Simulation summary

amorphous phase of In-Ga-Zn-O with 2:1:3 cation stoichiometry, O atom (bonded to 2 In and 1 Zn; 2.73 Å from the defect) at interstitial H (charge -1; as H on metal; nearest metals In at 1.9 Å, In at 2.5 Å, In at 2.5 Å, Zn at 2.5 Å and Ga at 2.7 Å) by r²SCAN (remark: such values missed their lab check; a learned potential made the glass; usually not the lowest form at this charge) → ¹⁷O NMR quadrupolar coupling parameter C_Q 4.70 MHz, η_Q 0.18
amorphous phase of In-Ga-Zn-O with 2:3:1 cation stoichiometry, mean spectrum of 64 random O atoms, defect-free model, absolute energies fixed by the experimental peak of ZnO, 1 eV broadening applied by r2SCAN with half a core hole (remark: not checked against measurements; a learned potential made the glass) → O K-edge peak absorption cross section (single peak) 0.97 Mb
unsaturated bond on a Ga atom bonded to three As atoms, close to the interface of Al2O3 on In0.5Ga0.5As(110), 1.2 Å into the In0.5Ga0.5As from interface 1, the upper (110) face of In0.5Ga0.5As against Al2O3, total charge 0, reaction: Ga-H → bare Ga + H on a nearby anion by r²SCAN (remark: one path at one site in one model; not checked against measurements) → activation energy of the forward reaction 2.49 eV, barrier height for the reverse reaction 0.80 eV, reaction energy, ΔE 1.69 eV
HCHO* → HCO* + H* on EtCp-precovered Mo(110) (2.3 EtCp/nm²), slab cell with a surface area of 1.75 nm² by harmonic transition-state theory on rev-vdW-DF2 (remark: this method missed its lab check on clean surfaces' barriers) → log10(k_1/s⁻¹), forward step, T = 200 °C 7.1, log10(k_1/s⁻¹), forward step, T = 300 °C 8.2, log10(k_1/s⁻¹), forward step, T = 400 °C 9.0, log10 of the reverse rate constant in s⁻¹ at 300 °C, per site at unit coverages 4.6
surface reaction cyclo[C(CH2CO)CHCHCHCH](ads) → cyclo[C(CH2)CHCHCHCH](ads) + CO(ads) on Ir(100) by RPBE//rev-vdW-DF2 (remark: not checked against measurements) → ΔE_rxn (species adsorbed separately) -1.27 eV
amorphous InGaZnO4 with a low mass density of 5.53 g cm⁻³, Zn atom (neighbours O at 1.94 and 2.02 Å; H at 1.58 Å; nearest metal Ga at 2.72 Å; 1.58 Å from the defect) at an O vacancy with one H 2.3 Å away (charge 0; as H on metal; the missing O was bonded to 1 Ga and 2 Zn; the metals nearest to the vacant site are Ga at 1.6 Å, Zn at 2.0 Å, Zn at 2.7 Å, Ga at 3.0 Å and Ga at 3.7 Å) by LAK on r2SCAN geometries (remark: not checked against measurements; a learned potential made the glass; the structure isn't a minimum in HSE06; it may ionize in a larger cell; the isotropic part lacks core polarization; this form is never the stable one in HSE06) → ⁶⁷Zn isotropic hyperfine parameter A_iso -28.6 MHz, ⁶⁷Zn HFC tensor principal value of least magnitude -10.4 MHz, intermediate-magnitude ⁶⁷Zn A-tensor principal component -34.9 MHz, largest-magnitude principal value of the ⁶⁷Zn hyperfine tensor -40.6 MHz
non-crystalline In-Zn oxide of metal composition In:Zn = 5:1, O atom (neighbours In at 2.10 Å (which has 6 O), In at 2.19 Å (5 O), In at 2.21 Å (5 O), In at 2.27 Å (6 O)), no defects, quench #7, broadening = 1 eV, energy calibrated to expt. ZnO peak by r2SCAN with a full core hole (remark: not checked against measurements; a learned potential made the glass) → O K-edge XAS peak cross-section (1st of 3 peaks) 1.08 Mb, O K-edge XANES peak height (absolute cross section, 2nd of 3 peaks) 0.80 Mb, O K-edge XANES intensity at the top of peak 3 of 3 (as a cross section) 0.51 Mb
GaP (gallium phosphide), Zn–Cd defect pair (ZnGa–CdGa), charge -1, spin 1/2, about Cs symmetry, nucleus: Cd with 4 P at 2.48 to 2.55 Å, part of the defect, 2.55 Å from the atom with the most spin by HSE06 → Voronoi atomic spin population ρ 0.050 electrons, net s-electron spin within the atom's projector augmented-wave sphere -0.005 electrons, p contribution to the site's PAW-sphere spin magnetisation 0.027 electrons, d-orbital spin population in the atom's PAW sphere 0.016 electrons, f-electron spin density integrated over the atomic PAW sphere 0.001 electrons
monoclinic HfO2 (P21/c), Sc on Hf's site next to interstitial Cu, charge +1, spin 1/2, about C1 symmetry, nucleus: O with 1 Cu at 1.91 Å and 3 Hf at 2.13 to 2.20 Å, 1.91 Å from the atom with the most spin by r2SCAN on HSE06 geometries (remark: in a test radical the isotropic part was over 25% off the all-electron value) → ¹⁷O isotropic hyperfine coupling constant -35.0 MHz, A_dip(¹⁷O) (A∥ = A_iso + 2A_dip) -17.7 MHz
MoO2Br2* + SiI3* → MoO2Br* + SiBrI3* over the Si-terminated (10-11) surface of the hexagonal polymorph of MoSi2 by RPBE//rev-vdW-DF2 (remark: the surface itself rearranges; an adsorbate has partly split; close to its periodic image, so may depend on the cell's size; further bonds break past the saddle) → reaction barrier referenced to the separately adsorbed reactants 1.14 eV
Si(100)-(2×1):H with one H bonded to each Si of every dimer, band of the C-H stretch of CH bonded to two C (4 modes per cell) at the reacting site after the step Si-H* + CoCp2 → Si-C5H5* + CoH(C5H5), 1.2 nm² per periodic cell by r2SCAN+rVV10 (remark: not checked against measurements; the product may have lower forms) → out-of-plane IR intensity per cell 1.7 km/mol
non-crystalline In-Zn oxide of metal composition In:Zn = 1:5, O atom (bonded to 2 In and 2 Zn; 3.03 Å from the defect) at an O vacancy (charge +2; the missing O was bonded to 4 Zn; nearest metals Zn at 2.2 Å, Zn at 2.2 Å, Zn at 2.3 Å, Zn at 2.6 Å and In at 2.9 Å) by LAK on r2SCAN geometries (remark: such values missed their lab check; a learned potential made the glass) → ¹⁷O NMR quadrupolar coupling parameter C_Q -1.30 MHz
ZrO2(-111) (monoclinic, clean surface), C atom (bonded to 3 H and C; one of 2 alike) of intact adsorbed AlMe2(OiPr), surface coverage 0.75 nm⁻² by PBEsol ΔSCF on r2SCAN+rVV10 geometries (remark: not checked against measurements) → C 1s ΔBE relative to C bound to 3 H and C in gas-phase DMAI -0.58 eV
amorphous phase of In-Ga-Zn-O with 2:1:2 cation stoichiometry, O atom (bonded to 2 In and 2 Zn; 3.32 Å from the defect) at interstitial H (charge +1; as a hydroxyl; nearest metals Zn at 2.5 Å, In at 2.7 Å, Zn at 2.7 Å, In at 2.8 Å and In at 3.5 Å) by LAK on r2SCAN geometries (remark: such values missed their lab check; a learned potential made the glass; includes a lasting rearrangement of the glass) → ¹⁷O NMR quadrupolar coupling parameter C_Q 1.19 MHz
m-HfO2(010) with TiN(001) top and bottom electrodes, Hf atom (bonded to 6 O at 2.04 to 2.37 Å and 1 N at 2.63 Å; 2.3 Å from the defect's centre; 2.7 Å into the monoclinic HfO2(010) from the electrode's outer plane) at an O vacancy (2.2 Å into the monoclinic HfO2(010) from the electrode's outer plane) in a stack by LAK ΔSCF on r2SCAN geometries (remark: atoms' shifts narrowly missed their lab check; one small model of the interface; the stack has a lower, rebuilt form; without the defect, a final state screened by an electron from the metal, up to 1 eV under the poorly screened one; a final state screened by an electron from the metal, up to 1 eV under the poorly screened one; the frozen core made Hf's shifts 21% too large in test molecules) → defect-induced shift in the Hf 4f binding energy of the same atom -0.44 eV
wurtzite AlN (P63mc), Mg on Al's site next to Mg on Al's site, charge +1, spin 3/2, about C1 symmetry, nucleus: N with 3 Al at 1.90 to 1.94 Å and 1 Mg at 2.13 Å, 3.46 Å from the atom with the most spin by HSE06 → nitrogen-14 hyperfine interaction tensor eigenvalue closest to zero -5.02 MHz, ¹⁴N HFC principal value A_ii (second largest in magnitude) -5.16 MHz, ¹⁴N HFC tensor principal value of greatest magnitude 25.9 MHz, core spin-polarisation contribution to the ¹⁴N Fermi contact term -10.3 MHz
Au (Fm-3m), dissolved Bi by optB86b-vdW on r2SCAN geometries (remark: the same calculation in r2SCAN missed its lab check on differences between solutes) → Q_vac (equilibrium, from the most stable site) 0.93 eV
gaseous Ru(cyclo[CHCHCHCHN])(Si(OH)3) by PW6B95-D3(BJ)//ωB97X-D3(BJ) → triplet energy relative to the singlet state 58.5 kJ mol⁻¹
non-crystalline Ga-Zn oxide of metal composition Ga:Zn = 1:1, O atom (neighbours Ga at 1.84 Å (which has 4 O), Ga at 1.85 Å (4 O), Zn at 1.98 Å (4 O)), no defects, quench #1, broadening = 1 eV, energy calibrated to expt. ZnO peak by r2SCAN with a full core hole (remark: not checked against measurements; a learned potential made the glass) → O K-edge XAS peak cross-section (1st of 3 peaks) 1.24 Mb, O K-edge XANES peak height (absolute cross section, 2nd of 3 peaks) 0.90 Mb, O K-edge XANES intensity at the top of peak 3 of 3 (as a cross section) 0.45 Mb
NiSi (nickel silicide) (#62), vacancy-mediated migration of Ir, Ni-site species + V_Ni pair, cell setting with b < a < c by r²SCAN (remark: this method missed its lab check) → E_a for diffusion at constant c_v 2.93 eV
amorphous In-Ga oxide (In:Ga = 1:5), In atom (bonded to 5 O; 3.21 Å from the defect) at an O vacancy with one H 2.2 Å away (charge -1; as H on metal; the missing O was bonded to 3 Ga; the metals nearest to the vacant site are Ga at 1.5 Å, Ga at 1.6 Å, Ga at 2.2 Å, In at 3.2 Å and Ga at 3.4 Å) by LAK on r2SCAN geometries (remark: such values missed their lab check, which had only other elements; a learned potential made the glass; metals trap two of the electrons, and in HSE06 such forms are almost never as stable as charge +1; the sign means little, as η is near 1) → ¹¹⁵In nuclear quadrupole coupling constant (C_Q) -268 MHz
GaAs(111)A-2×2, otherwise clean, reaction C2H5* + H* → C2H6(g) (recombinative desorption) at two bonded surface atoms (Ga-C2H5 and As-H), in-plane supercell area 1.66 nm² by HSE06-D3(BJ)//r2SCAN+rVV10 (remark: r2SCAN+rVV10 missed its lab check on barriers; a higher saddle may lie on the way) → reaction barrier 1.48 eV, activation energy of the reverse reaction starting from the adsorbed products 2.13 eV
non-crystalline In-Zn oxide of metal composition In:Zn = 1:1, O atom (bonded to 3 In and 1 Zn; 2.70 Å from the defect) at an O vacancy holding two H (charge 0; as two H on metals; the missing O was bonded to 3 In and 1 Zn; nearest metals Zn at 1.9 Å, In at 2.1 Å, In at 2.2 Å, In at 2.8 Å and In at 3.0 Å) by r²SCAN (remark: such values missed their lab check; a learned potential made the glass) → ¹⁷O NMR quadrupolar coupling parameter C_Q -2.33 MHz, η_Q 0.11
the reaction SiBrI3* → SiI3* + Br* on Si-terminated C49-TiSi2(021) (axes a < c < b) by r2SCAN+rVV10//rev-vdW-DF2 (remark: not checked against measurements; the surface itself rearranges; an adsorbate has partly split) → ΔE_rxn (species adsorbed separately) -1.83 eV